Calculated properties

According to r2SCAN, monoclinic HfZr2Ni3PdAs4 (Pm) has a Hf 5d partial density of states at the Fermi level per eV per Hf atom of 0.17, a Zr 4d partial density of states at the Fermi level per eV per Zr atom of 0.22, a Ni 3d partial density of states at the Fermi level per eV per Ni atom of 0.16, a Pd 4d partial density of states at the Fermi level per eV per Pd atom of 0.066, an As 4s partial density of states at the Fermi level per eV per As atom of 0.005 and an As 4p partial density of states at the Fermi level per eV per As atom of 0.062. According to r2SCAN, orthorhombic Y2NiAl2 (Immm) has an Y 4d partial density of states at the Fermi level per eV per Y atom of 1.06, a Ni 3d partial density of states at the Fermi level per eV per Ni atom of 0.61 and an Al 3p partial density of states at the Fermi level per eV per Al atom of 0.48. According to r2SCAN+rVV10, rhombohedral BiSn2S4 (R-3m) has a Bi 6s partial density of states at the Fermi level per eV per Bi atom of 0.060, a Bi 6p partial density of states at the Fermi level per eV per Bi atom of 0.23, a Sn 5s partial density of states at the Fermi level per eV per Sn atom of 0.54, a Sn 5p partial density of states at the Fermi level per eV per Sn atom of 0.14 and a S 3p partial density of states at the Fermi level per eV per S atom of 0.59. At the r2SCAN level, monoclinic Au2GeP2 (C2/m) shows an Au 5d partial density of states at the Fermi level per eV per Au atom of 0.16, a Ge 4s partial density of states at the Fermi level per eV per Ge atom of 0.15, a Ge 4p partial density of states at the Fermi level per eV per Ge atom of 0.34 and a P 3p partial density of states at the Fermi level per eV per P atom of 0.22. At the r2SCAN level, tetragonal Hf2ZrPd3 (P4/mmm) shows a Hf 5d partial density of states at the Fermi level per eV per Hf atom of 0.95, a Zr 4d partial density of states at the Fermi level per eV per Zr atom of 1.26 and a Pd 4d partial density of states at the Fermi level per eV per Pd atom of 0.24. At the r2SCAN level, rhombohedral Sc3Zr2 (R-3m) shows a Sc 3d partial density of states at the Fermi level per eV per Sc atom of 1.08 and a Zr 4d partial density of states at the Fermi level per eV per Zr atom of 1.15. According to r2SCAN, orthorhombic LuPtSi (Pnma) has a Lu 5d partial density of states at the Fermi level per eV per Lu atom of 0.43, a Lu 4f partial density of states at the Fermi level per eV per Lu atom of 0.003, a Pt 5d partial density of states at the Fermi level per eV per Pt atom of 0.20 and a Si 3p partial density of states at the Fermi level per eV per Si atom of 0.30. According to r2SCAN, monoclinic La5CoAg (C2/c) has a La 5d partial density of states at the Fermi level per eV per La atom of 0.87, a La 4f partial density of states at the Fermi level per eV per La atom of 0.093, a Co 3d partial density of states at the Fermi level per eV per Co atom of 0.41 and an Ag 4d partial density of states at the Fermi level per eV per Ag atom of 0.056. At the r2SCAN level, half-Heusler HfRuSb shows a Hf 5d partial density of states at the Fermi level per eV per Hf atom of 1.38, a Ru 4d partial density of states at the Fermi level per eV per Ru atom of 1.12, a Sb 5s partial density of states at the Fermi level per eV per Sb atom of 0.023 and a Sb 5p partial density of states at the Fermi level per eV per Sb atom of 0.64. According to r2SCAN, ScV2Pt9 (P4/mmm) has a Sc 3d partial density of states at the Fermi level per eV per Sc atom of 0.12, a V 3d partial density of states at the Fermi level per eV per V atom of 1.74 and a Pt 5d partial density of states at the Fermi level per eV per Pt atom of 0.72. According to r2SCAN, orthorhombic Pd6Cu5P (Immm) has a Pd 4d partial density of states at the Fermi level per eV per Pd atom of 0.21, a Cu 3d partial density of states at the Fermi level per eV per Cu atom of 0.13 and a P 3p partial density of states at the Fermi level per eV per P atom of 0.44. At the r2SCAN level, Hf6CoSi2 (P-62m) shows a Hf 5d partial density of states at the Fermi level per eV per Hf atom of 0.90, a Co 3d partial density of states at the Fermi level per eV per Co atom of 0.83 and a Si 3p partial density of states at the Fermi level per eV per Si atom of 0.23. At the r2SCAN+rVV10 level, monoclinic Sn2SbSe6 (C2/m) shows a Sn 5s partial density of states at the Fermi level per eV per Sn atom of 0.026, a Sn 5p partial density of states at the Fermi level per eV per Sn atom of 0.011, a Sb 5s partial density of states at the Fermi level per eV per Sb atom of 0.35, a Sb 5p partial density of states at the Fermi level per eV per Sb atom of 0.023 and a Se 4p partial density of states at the Fermi level per eV per Se atom of 0.21. According to r2SCAN+rVV10, rhombohedral LaIn3Te4 (R-3m) has a La 5d partial density of states at the Fermi level per eV per La atom of 0.099, a La 4f partial density of states at the Fermi level per eV per La atom of 0.013, an In 5s partial density of states at the Fermi level per eV per In atom of 0.19, an In 5p partial density of states at the Fermi level per eV per In atom of 0.11, a Te 5s partial density of states at the Fermi level per eV per Te atom of 0.006 and a Te 5p partial density of states at the Fermi level per eV per Te atom of 0.13. According to r2SCAN, monoclinic Rh7In3 (C2/m) has a Rh 4d partial density of states at the Fermi level per eV per Rh atom of 1.19, an In 5s partial density of states at the Fermi level per eV per In atom of 0.14 and an In 5p partial density of states at the Fermi level per eV per In atom of 0.17. According to r2SCAN, PtAgAu (C2/m) has a Pt 5d partial density of states at the Fermi level per eV per Pt atom of 0.57, an Ag 4d partial density of states at the Fermi level per eV per Ag atom of 0.070 and an Au 5d partial density of states at the Fermi level per eV per Au atom of 0.089.